Q: What does DFT-PBEsol give for a neutral Nb vacancy defect in a sheet of NbSSe (36-atom supercell)?
A: The thickness excluding van der Waals radii is 3.323 Å, the mean outward displacement of first-shell atoms from the defect site is 0.059 Å and the maximum host-atom displacement is 0.100 Å.

Q: What does DFT-PBE give for a (111) film of SrF2 (about 10 Å thick, with H for the outermost F)?
A: The thickness excluding van der Waals radii is 8.468 Å and the distance from a substituted site to the nearest host atom in the film is 2.544 Å.

Q: What does DFT-r2SCAN give for Li substituting for C in a sheet of C (3.12% Li)?
A: The thickness excluding van der Waals radii is 1.579 Å, the average distance from the dopant site to its 3 nearest neighbors is 2.068 Å and the change in the in-plane area per atom is 0.812 %.

Task: estimate the rev-vdW-DF2 result for a sheet of H2NiO2 (space group P-3m1) (1 layer).
Answer: thickness excluding van der Waals radii 3.954 Å and unit-cell parameter a 3.113 Å

Q: What does DFT-PBEsol give for a neutral I vacancy defect in a sheet of LaCI (24-atom supercell)?
A: The thickness excluding van der Waals radii is 7.302 Å, the mean outward displacement of first-shell atoms from the defect site is 0.120 Å and the maximum host-atom displacement is 0.124 Å.

Task: estimate the DFT-PBEsol result for a substitutional Cd impurity at the Al site (next to 1 Al and 3 S) in a sheet of Al$_2$SeS (x_Cd = 12.5%).
Answer: thickness excluding van der Waals radii 4.816 Å, average distance from the dopant site to its 4 nearest neighbors 2.549 Å and change in the in-plane area per atom 4.124 %

Task: estimate the DFT-PBE result for a substitutional As impurity at the S site in a sheet of tungsten disulphide (x_As = 12.5%).
Answer: thickness excluding van der Waals radii 3.377 Å, average distance from the dopant site to its 3 nearest neighbors 2.586 Å and change in the in-plane area per atom 1.357 %

Q: What does DFT-PBEsol give for a neutral Se vacancy defect (site 1 of 3) in a sheet of Sb$_4$SSe$_5$ (20-atom supercell)?
A: The thickness excluding van der Waals radii is 6.771 Å, the mean outward displacement of first-shell atoms from the defect site is -0.165 Å and the maximum host-atom displacement is 0.313 Å.

Task: estimate the DFT-PBE result for a substitutional vanadium impurity at the Mo site in a sheet of WMoS$_4$ (16.7% V-doped, at an in-plane biaxial strain of +2%).
Answer: thickness excluding van der Waals radii 3.087 Å, average distance from the dopant site to its 6 nearest neighbors 2.391 Å and change in the in-plane area per atom 0.000 %

Task: estimate the DFT (LDA) result for a substitutional Pb impurity at the Sb site in a sheet of BiSbTe$_3$ (14.3% Pb-doped, at an in-plane biaxial strain of +3%).
Answer: thickness excluding van der Waals radii 7.192 Å, average distance from the dopant site to its 6 nearest neighbors 3.206 Å and change in the in-plane area per atom 0.000 %

Q: What does DFT-PBEsol give for a neutral Se vacancy defect (site 1 of 3) in a sheet of Ga$_8$Se$_7$S (32-atom supercell)?
A: The thickness excluding van der Waals radii is 4.971 Å, the mean outward displacement of first-shell atoms from the defect site is -0.133 Å and the maximum host-atom displacement is 0.524 Å.

Task: estimate the DFT-PBE result for a neutral Te vacancy defect (next to 2 Lu and 4 Te) in a sheet of LuLaTe$_6$ (32-atom supercell).
Answer: thickness excluding van der Waals radii 9.375 Å, mean outward displacement of first-shell atoms from the defect site 0.028 Å and maximum host-atom displacement 0.148 Å

Q: What does DFT-PBEsol give for a neutral Pd vacancy in a sheet of PdTa2Se5 (32-atom cell)?
A: The thickness excluding van der Waals radii is 4.671 Å, the mean outward displacement of first-shell atoms from the defect site is -0.269 Å and the maximum host-atom displacement is 0.438 Å.

Task: estimate the DFT-PBE result for neutral S on the Se site in a sheet of Ga$_2$SeS (32-atom supercell).
Answer: thickness excluding van der Waals radii 4.937 Å, mean outward displacement of first-shell atoms from the defect site -0.028 Å and maximum host-atom displacement 0.040 Å

Task: estimate the DFT-PBEsol result for a substitutional Al impurity at the Ge site in a sheet of germanium monoselenide (x_Al = 5.56%).
Answer: thickness excluding van der Waals radii 2.921 Å, average distance from the dopant site to its 3 nearest neighbors 2.523 Å and change in the in-plane area per atom -0.795 %

Task: estimate the DFT-PBE result for neutral Te on the Bi site in a sheet of SnBiSbTe$_4$ (28-atom supercell).
Answer: thickness excluding van der Waals radii 11.32 Å, mean outward displacement of first-shell atoms from the defect site 0.089 Å and maximum host-atom displacement 0.281 Å

Task: estimate the DFT-PBE result for a neutral Te vacancy defect (3-fold site) in a sheet of antimony(III) telluride (in-plane strain ε$_{xx}$ = ε$_{yy}$ = -2%, 45 atoms per cell).
Answer: thickness excluding van der Waals radii 7.600 Å, mean outward displacement of first-shell atoms from the defect site -0.073 Å and maximum host-atom displacement 0.143 Å

Q: What does DFT-PBEsol give for a neutral S vacancy defect (next to 2 Hf and 1 Zr) in a sheet of HfZrS$_4$ (36-atom supercell)?
A: The thickness excluding van der Waals radii is 3.108 Å, the mean outward displacement of first-shell atoms from the defect site is 0.385 Å and the maximum host-atom displacement is 0.386 Å.

Task: estimate the DFT-PBEsol result for a neutral Cl vacancy in a sheet of CrOCl (24-atom cell).
Answer: thickness excluding van der Waals radii 5.086 Å, mean outward displacement of first-shell atoms from the defect site 0.011 Å and maximum host-atom displacement 0.091 Å

Task: estimate the DFT-PBE result for a substitutional Cl impurity at the O site (site 2 of 2) in a sheet of molybdenum dibromide dioxide (x_Cl = 25%).
Answer: thickness excluding van der Waals radii 4.879 Å, d$_{avg}$ (doped site to nearest atom) 2.299 Å and change in the in-plane area per atom 32.30 %

Q: What does DFT-r2SCAN give for a neutral Se vacancy (next to 3 Sb) in a sheet of InSbSe3 (35-atom cell)?
A: The thickness excluding van der Waals radii is 6.769 Å, the mean outward displacement of first-shell atoms from the defect site is -0.168 Å and the maximum host-atom displacement is 0.253 Å.

Task: estimate the DFT-PBEsol result for a (001) film of Rb2CaH4 (about 15 Å thick, with F for the outermost H).
Answer: thickness excluding van der Waals radii 11.73 Å and distance from a substituted site to the nearest host atom in the film 2.176 Å

Q: What does DFT-PBE give for Hf substituting for Sn in a sheet of TiSn2S6 (1 in 6) (remark: doubtful: the cells may differ in a second way, such as a distortion that only some of them made, so their differences needn't come from the stated change)?
A: The thickness excluding van der Waals radii is 3.122 Å.

Task: estimate the DFT-PBEsol result for neutral Se on the Sb site (3-fold site) in a sheet of Bi$_2$Sb$_2$Se$_3$Te$_3$ (20-atom supercell).
Answer: thickness excluding van der Waals radii 7.609 Å, mean outward displacement of first-shell atoms from the defect site 0.133 Å and maximum host-atom displacement 0.797 Å